DFT results

## the gas-phase protolysis Ir(acac)3 + HCl → Ir(acac)2Cl + Hacac, Hacac: acetylacetone (enol), acac: acetylacetonate
PW6B95-D3(BJ)//ωB97X-D3(BJ) results
remark: the same calculation in ωB97M-V missed its lab check on activation energies
activation enthalpy ΔH‡ at 298 K for the singlet pathway from isolated reactants: 110.4 kJ/mol

## the gas-phase abstraction Ru(EtCp)(dmpd) + CH3 → Ru(cyclo[C(CHCH3)CHCHCHCH])(dmpd) + CH4, dmpd: 2,4-dimethylpentadienyl
ωB97M-V//ωB97X-D3(BJ) results
remark: this method missed its lab check on activation energies
activation enthalpy at 298 K relative to the separated reactants on the doublet surface: 38.1 kJ/mol